First-principles data

* Si0.5Ge0.5(100)-(2×1):H (one H per dimer atom), etch step (*Si)2SiF2 + HF(g) → (*Si)SiF3 + *SiH (HF breaking the Si-Si back bond; once the site has reacted with 1 HF), silicon atom with starting bonds of 1.60 and 1.61 Å to fluorine and 2.34 and 2.35 Å to silicon, losing the 2.35 Å bond, 1.22 nm² simulation cell: transition-state theory on HSE06-D3(BJ)//r²SCAN+rVV10 with a ωB97M-V cluster correction (remark: r2SCAN+rVV10 missed its lab check on barriers; a lower path may exist; one random arrangement of the alloy) log10 of the reaction rate per free site in s⁻¹ from the gas phase at 1 Torr and 25 °C -21.4, log10 of the reaction rate per free site in s⁻¹ from the gas phase at 1 Torr and 250 °C -10.9, log10 of the reaction rate per free site in s⁻¹ from the gas phase at 1 Torr and 600 °C -5.2, log10 of the rate constant in s⁻¹ for reaction from the adsorbed state at 25 °C -16.0, log10 of the rate constant in s⁻¹ for reaction from the adsorbed state at 250 °C -4.0
* gaseous GeHFCl, name: chlorofluorogermyl radical: ωB97M-V//ωB97X-D3(BJ) Ge 4p character of the orbital vacated on vertical ionization 40 %, Ge 4s character of the orbital vacated on vertical ionization 20 %, Cl 3p character of the orbital vacated on vertical ionization 17 %, H 1s character of the orbital vacated on vertical ionization 11 %, F 2p character of the orbital vacated on vertical ionization 8 %, weight of the vertical-ionisation hole orbital outside the span of the occupied free-atom shells 4 %
* the gas-phase dissociation MgCl(NHtBu)⁻ → Mg(NHtBu)⁻ + Cl: ωB97M-V//ωB97X-D3(BJ) (remark: not checked against measurements) dissociation energy at 0 K 4.37 eV
* (101) surface of α-cristobalite SiO2 with 4.9 Q³ silanols/nm², band of the O-H stretch of hydrogen-bonded OH bonded to Si (one mode per cell) at the reacting site after the step O-MoCl4* + H2O → O-MoCl3(OH)* + HCl (earlier: MoCl5 binds at O-H and loses Cl as HCl), supercell cross-section 1.6 nm²: PBEsol (remark: not checked against measurements; the product may have lower forms) absolute IR intensity A per cell (E-field perpendicular to the surface) 200 km/mol
* amorphous In-Ga-Zn oxide (In:Ga:Zn = 1:3:6), Zn atom (neighbours O at 1.84, 1.91 and 1.95 Å; nearest metal Zn at 2.90 Å; 2.45 Å from the defect) at an O vacancy (charge +2; the missing O was bonded to 1 In, 1 Ga and 1 Zn; nearest metals Ga at 2.3 Å, Zn at 2.4 Å, In at 2.5 Å, Ga at 2.7 Å and Zn at 3.2 Å): LAK ΔSCF on r²SCAN geometries (remark: not checked against measurements; a learned potential made the glass; without the cell's charged background, about 0.2 eV higher per unit of positive charge) ΔBE(Zn 2p) relative to the Zn mean in the defect-free film 0.67 eV
* extra Mo atom in porous organosilicate glass (SiCOH) with two methyl groups to three Si, total cell charge 0, mean over cells of the lowest-energy site: r²SCAN (remark: this method missed its lab check; the glass is a bond-switching model) shortest Mo–X distance (X = any atom) 1.72 Å
* shorted MIM capacitor with a wurtzite AlN(0001) dielectric and Al(111) electrodes, single-domain film of 10 cation layers, abrupt interfaces, fcc-Al coherently strained to the film: r²SCAN+rVV10 (remark: this method missed its lab check; an electrode reconstructed; includes any change in the interface's bonding) switching-induced shift of the electron injection barrier (P away from minus toward the electrode) -0.09 eV, change in electron barrier height on polarisation reversal (away from the electrode minus towards it, rescaled to a thick film) -0.09 eV, screening length λ_eff -0.003 Å
* threefold-coordinated C atom (Si_3≡C•) near the interface of SiO2 on polar 4H-SiC faces, 0.8 Å into the 4H-SiC from interface 2, the C face, (000-1), of 4H-SiC against SiO2, total charge +1, reaction: C-H → bare C + H in a nearby bond: HISS + transition-state theory with a kT/h prefactor (remark: one path at one site in one model; the bonds that change differ from those named; the same calculation in HSE06 missed its lab check) log10 of the reverse-reaction rate per second with zero-point vibrational energy correction, 125 °C -0.8, log10 of the reverse-reaction rate per second with zero-point vibrational energy correction, 400 °C 5.0
* substitutional Al on the W site in amorphous W50Si20N30, mean across local environments, one per site: PBEsol on r²SCAN geometries (remark: not checked against measurements; a learned potential made the glass) substitution energy with bulk Al and bulk W as reference states -0.15 eV
* a single Au adatom on Ti(0001), unreacted with the surface: r²SCAN+rVV10 (remark: this method missed its lab check; the slab's magnetism may be an artefact) adsorption energy relative to the isolated gas-phase atom (positive = exothermic) 4.43 eV
* amorphous In-Ga-Zn oxide (In:Ga:Zn = 2:1:1), Ga atom (with a share of the trapped electrons; neighbours O at 1.85, 1.87 and 1.90 Å; nearest metal In at 2.80 Å; 1.52 Å from the defect) at an O vacancy holding one H (charge -1; as H on metal; the missing O was bonded to 2 In and 1 Ga; nearest metals Ga at 1.5 Å, In at 1.7 Å, In at 2.3 Å, Ga at 3.8 Å and In at 3.9 Å): r²SCAN ΔSCF (remark: not checked against measurements; a learned potential made the glass; metals trap two of the electrons, and in HSE06 such forms are almost never as stable as charge +1; without the cell's charged background, about 0.2 eV higher per unit of positive charge) ΔBE(Ga 2p) relative to the Ga mean in the defect-free film -0.29 eV
* orthorhombic TiAl2 in Cmmm, no. 65, aluminum self-interstitial, Al-Al dumbbell on Al site, roughly along ⟨001⟩, a < b setting: r²SCAN relaxation volume in a 96-site supercell 23.4 Å3
* gas-phase reaction Ru(acac)3 + NH3 → Ru(NH2)(acac)2 + Hacac, acac: acetylacetonato: transition-state theory on PBE0-D3(BJ) (remark: not checked against measurements; the saddle lies below the separated products; a lower saddle may have been missed; the barrier from the reactants' complex may be much higher) log10 of the pseudo-first-order rate constant in s⁻¹ at 100 Pa of co-reactant and 200 °C -9.0, log10 of the pseudo-first-order rate constant in s⁻¹ at 100 Pa of co-reactant and 300 °C -6.9, log10 of the pseudo-first-order rate constant in s⁻¹ at 100 Pa of co-reactant and 400 °C -5.5
* Si(NHSiH3)(NH2)2-NHSiH3 in water, initial state, bond at the dash not yet attacked: B3LYP-D4/C-PCM Si–N(leaving group) distance 1.727 Å
* O2 adsorbed on bare Ni(111), coverage 1.20 per nm², reacted: split into 2 × O (on Ni), 1 O-O bond opened: RPBE (remark: the same calculation in r2SCAN+rVV10 missed its lab check; other products may be lower) ΔE_ads, reactive, from the gas phase (exothermic < 0) -3.99 eV
* melt-quenched amorphous InGaZnO4 (quench rate 3 K/ps), O atom (bonded to 2 In and 1 Ga at 1.84 to 2.12 Å), melt-quench model no. 4, without defects: LAK on r²SCAN geometries (remark: such values missed their lab check; a learned potential made the glass) ¹⁷O quadrupole coupling constant (C_Q) 4.79 MHz